Calculated properties

As measured, the (111) surface of Ni (Fm-3m) has a work function of 5.22 eV (fcc, single crystal, (111) face, thermionic emission). At the DFT-r2SCAN level, nickel (111) (Ni termination above Ni) shows a WF of 4.89 eV.
According to DFT-r2SCAN, hexagonal NbFe6Ge6 (0001) in #191 (2 Ge termination above Ge) has a WF of 4.99 eV.
At the DFT-r2SCAN level, EuGe2-type strontium digermanide (10-11) (Ge termination above Sr) shows a WF of 3.39 eV.
According to r2SCAN+rVV10 with HSE06 band edges, a magnesium-site vacancy (V_{Mg}) in monoclinic Mg3TeSe2 in #9 (4a site at (0.03, 0.41, 0.02)) has a number of unpaired electrons in the +2 charge state of 0.00, a number of unpaired electrons in the 0 charge state of 0.00, a number of unpaired electrons in the -1 charge state of 1 and a number of unpaired electrons in the -2 charge state of 0.00.
At the DFT-HSE06 level, substitutional fluorine on the oxygen site paired with substitutional nitrogen on the oxygen site (F_{O}–N_{O}) in zircon-type hafnium silicate shows a binding energy of the complex for (F_{O}–N_{O})^{•••} formed from F_{O}^{•} + N_{O}^{••} (positive if bound) of -0.51 eV, a binding energy of the complex for (F_{O}–N_{O})^{••} formed from F_{O}^{•} + N_{O}^{•} (positive if bound) of -0.13 eV, a binding energy of the complex for (F_{O}–N_{O})^{•} formed from F_{O}^{•} + N_{O}^{×} (positive if bound) of 0.23 eV and a binding energy of the complex for (F_{O}–N_{O})^{×} formed from F_{O}^{•} + N_{O}′ (positive if bound) of 0.70 eV.
At the DFT-r2SCAN level, monoclinic indium niobate (110) in #12 (O termination above O and In, from the bulk band edges) shows an electron affinity χ of 3.35 eV.
At the r2SCAN+rVV10 level, monoclinic Ba6AsN in #12 shows a repeat distance per layer in the bulk of 6.79 Å and a nearest atom-pair distance across the interlayer gap of 4.47 Å.
At the DD-RSH-CAM level, substitutional sodium on the strontium site (Na_{Sr}) in trigonal Sr2MgH6 in #164 shows a (+1/−1) thermodynamic transition level above the valence band edge of 1.83 eV and a (+1/−1) thermodynamic transition level below the conduction band edge of 2.73 eV.
At the r2SCAN with HSE06 band edges level, O on N's site in Ca(N3)2 in Fddd (site 32h at 0.03 0.31 1.0) shows a PL band width W(300 K) for hole capture by the -1 state of 0.75 eV.
At the r2SCAN with HSE06 band edges level, Li on Sr's site in Sr2BiV3O11 in P-1 (site 2i at 0.16 0.61 0.86, in the growth that favours it most) (remark: further charges may be stable) shows a formation energy E_f of the defect with charge +1 for a Fermi level at the top of the valence band of 0.78 eV and a formation energy E_f of the defect with charge -1 for a Fermi level at the top of the valence band of 2.67 eV.
At the DD-RSH-CAM level, N vacancy in Zr3O3N2 in Cm (site 2a at 0.56 0 0.36) (remark: further charges may be stable) shows a (+3/+2) thermodynamic transition level above the valence band edge of 2.15 eV, a (+3/+2) thermodynamic transition level below the conduction band edge of 2.44 eV, a (+2/+1) thermodynamic transition level above the valence band edge of 2.65 eV and a (+2/+1) thermodynamic transition level below the conduction band edge of 1.94 eV.
At the DFT-HSE06 level, the (100) surface of Ni(O2)2F2 in Pca21 (ending in O over O and O, from the bulk band edges) shows an E_vac − E_VBM of 7.35 eV.
According to r2SCAN with HSE06 band edges, substitutional chlorine on the oxygen site (Cl_{O}) in orthorhombic yttrium cobaltite (8d site (0.2, 0.55, 0.69)) has a number of unpaired electrons in the +1 charge state of 0.00 and a number of unpaired electrons in the 0 charge state of 1.
At the r2SCAN with HSE06 band edges level, interstitial iron (Fe_{i}) in rhombohedral yttrium oxyfluoride (remark: further charges may be stable) shows a number of unpaired electrons in the +4 charge state of 4, a number of unpaired electrons in the +2 charge state of 4, a number of unpaired electrons in the +1 charge state of 3 and a number of unpaired electrons in the 0 charge state of 2.
According to DFT-HSE06, triclinic Bi2Cu5B4O14 (111) in #2 (O termination above Bi, from the bulk band edges) has an electron affinity χ of 2.83 eV.
According to r2SCAN+rVV10, hexagonal KZnAs (11-20) in #194 (half a plane of KZnAs termination above KZnAs, from the bulk band edges) has an E_vac − E_VBM of 3.73 eV.
At the r2SCAN+rVV10 with HSE06 band edges level, a magnesium-site vacancy (V_{Mg}) in tetragonal ordered Mg0.5Hg0.5SnAs2 in #82 (remark: further charges may be stable) shows a (+1/0) thermodynamic transition level above the valence band edge of 0.19 eV, a (+1/0) thermodynamic transition level below the conduction band edge of 0.26 eV, a (0/−2) thermodynamic transition level above the valence band edge of 0.20 eV and a (0/−2) thermodynamic transition level below the conduction band edge of 0.26 eV.
According to r2SCAN+rVV10 with HSE06 band edges, a fluorine-site vacancy (V_{F}) in tetragonal Ca5Bi3F in #140 (growth conditions giving the lowest defect formation energy) (remark: further charges may be stable) has a formation energy E_f of the defect with charge +1 for a Fermi level at the top of the valence band of 1.21 eV, a formation energy E_f of the defect with charge 0 for a Fermi level at the top of the valence band of 0.53 eV and a formation energy E_f of the defect with charge -1 for a Fermi level at the top of the valence band of 1.02 eV.
At the DFT-r2SCAN level, a random solid solution of Cu0.75Ag2.25AsS4 in #31 shows an alloy formation energy relative to the end members of 12.2 meV/atom, an interaction parameter Ω of 0.174 eV per shared site, a crystal density of 4.81 g/cm^3 and a deviation from Vegard's law, (V − V_Vegard)/V_Vegard of -0.4 %.
At the r2SCAN with HSE06 band edges level, F on O's site in Ag2InGaO4 in P-3m1 (site 2d at 1/3 2/3 0.42, in equilibrium with the phases into which the crystal would decompose) shows a formation energy with the Fermi level at midgap of 0.63 eV.
At the r2SCAN with HSE06 band edges level, a tantalum-site vacancy (V_{Ta}) in hexagonal BiTa7O19 in #188 (2c site (1/3, 2/3, 0), most favorable growth conditions for the defect) shows a formation energy E_f of the defect with charge +3 for a Fermi level at the top of the valence band of 4.58 eV, a formation energy E_f of the defect with charge 0 for a Fermi level at the top of the valence band of 7.34 eV, a formation energy E_f of the defect with charge -1 for a Fermi level at the top of the valence band of 8.60 eV and a formation energy E_f of the defect with charge -5 for a Fermi level at the top of the valence band of 15.09 eV.
According to DFT-HSE06, substitutional phosphorus on the sulfur site (P_{S}) in cubic Ag3TaS4 in #215 (remark: further charges may be stable) has a (0/−1) thermodynamic transition level above the valence band edge of 1.00 eV and a (0/−1) thermodynamic transition level below the conduction band edge of 1.78 eV.
At the DFT-r2SCAN level, a self-trapped hole in Ba2SrWO6 in C2/m shows an E_trap of 0.81 eV, an energy level above the valence band maximum of 2.30 eV and a lattice distortion energy of 1.49 eV.
According to r2SCAN+rVV10, monoclinic Cs3NaPt2(CN)8·3H2O (010) in #15 (Pt2C8N6 termination above 2 N) has a vertical relaxation of surface platinum (negative towards the centre of the slab) of -0.07 Å.